{"formula": "8-cation-layer unsupported (011) slab of polar Pmn2_1 HfO₂", "case": "planes indexed in a 3.4 Å × 5.1 Å × 3.8 Å cell, no surface passivation, +/− faces refer to the polarization as cleaved", "xc": "r2SCAN+rVV10", "remark": "this method missed its lab check; the film left that phase as it relaxed, and what it became depends on the search; the phase may yet survive in DFT; a lower form may have been missed", "interlayer relaxation between cation layers 1 and 2 relative to the bulk (numbered from the positive polar surface) [%]": 3.6, "interlayer relaxation between cation layers 2 and 3 relative to the bulk (numbered from the positive polar surface) [%]": 3.1, "interlayer relaxation between cation layers 3 and 4 relative to the bulk (numbered from the positive polar surface) [%]": 3.1, "interlayer relaxation between cation layers 4 and 5 relative to the bulk (numbered from the positive polar surface) [%]": 3.1, "interlayer relaxation between cation layers 5 and 6 relative to the bulk (numbered from the positive polar surface) [%]": 3.2, "interlayer relaxation between cation layers 6 and 7 relative to the bulk (numbered from the positive polar surface) [%]": 3.2}